crystal, case, method, remark, result
amorphous ternary oxide containing indium and gallium in a mole ratio of 1 to 5, "Ga atom (neighbours O at 1.81, 1.83, 1.83 and 1.88 Å; nearest metal Ga at 2.99 Å; 2.67 Å from the defect) at interstitial H (charge +1; as a hydroxyl; nearest metals Ga at 2.4 Å, Ga at 2.5 Å, Ga at 2.7 Å, Ga at 2.7 Å and In at 3.5 Å)", HSE06 on r2SCAN geometries, such values missed their lab check; a learned potential made the glass; includes a lasting rearrangement of the glass, ⁷¹Ga NMR quadrupolar coupling parameter C_Q 11.0 MHz; EFG asymmetry parameter η 0.87
amorphous In-Ga oxide (In:Ga = 1:2), "Ga atom (bonded to 3 O and 1 H; to 4 O without the defect; 1.69 Å from the defect) at an O vacancy holding one H (charge +1; as H on metal; the missing O was bonded to 2 Ga; nearest metals Ga at 1.8 Å, Ga at 2.0 Å, Ga at 2.7 Å, In at 3.3 Å and In at 3.6 Å)", r2SCAN, such values missed their lab check; a learned potential made the glass, ⁷¹Ga NMR quadrupolar coupling parameter C_Q -25.8 MHz; EFG asymmetry parameter η 0.42
amorphous indium gallium zinc oxide with an atomic ratio of In:Ga:Zn = 1:4:1, "Ga atom (bonded to 5 O; to 6 O without the defect; 2.40 Å from the defect) at an O vacancy (charge +2; the missing O was bonded to 1 In, 2 Ga and 1 Zn; nearest metals Ga at 1.9 Å, Zn at 2.2 Å, In at 2.3 Å, Ga at 2.4 Å and Ga at 3.5 Å)", HSE06 on r2SCAN geometries, such values missed their lab check; a learned potential made the glass; includes a lasting rearrangement of the glass, ⁷¹Ga NMR quadrupolar coupling parameter C_Q 16.7 MHz
amorphous ternary oxide containing gallium and zinc in a mole ratio of 2 to 1, "Ga atom (bonded to 4 O; 3.81 Å from the defect) at interstitial H (charge -1; as a hydroxyl; nearest metals Ga at 2.4 Å, Zn at 2.5 Å, Ga at 2.7 Å, Zn at 2.8 Å and Ga at 2.9 Å)", r2SCAN, such values missed their lab check; a learned potential made the glass; metals trap two of the electrons; includes a lasting rearrangement of the glass, ⁷¹Ga NMR quadrupolar coupling parameter C_Q -17.3 MHz; EFG asymmetry parameter η 0.71
amorphous ternary oxide containing gallium and zinc in a mole ratio of 5 to 1, "Ga atom (bonded to 5 O at 1.90 to 1.96 Å) (the higher in coupling of 2 such), sample 4, generated by quenching, no defect introduced", r2SCAN with semicore states, such values missed their lab check; a learned potential made the glass, ⁷¹Ga NMR quadrupolar coupling parameter C_Q 21.2 MHz
amorphous indium gallium zinc oxide with an atomic ratio of In:Ga:Zn = 2:3:1, "Ga atom (bonded to 5 O and 1 H; to 5 O without the defect; 2.10 Å from the defect) at an O vacancy with one H 3.9 Å away (charge -1; as H on metal; the missing O was bonded to 1 In, 2 Ga and 1 Zn; the metals nearest to the vacant site are Zn at 1.5 Å, Ga at 1.8 Å, Ga at 2.1 Å, Zn at 2.6 Å and In at 3.6 Å)", HSE06 on r2SCAN geometries, "such values missed their lab check; a learned potential made the glass; metals trap two of the electrons, and in HSE06 such forms are almost never as stable as charge +1", ⁷¹Ga NMR quadrupolar coupling parameter C_Q 21.6 MHz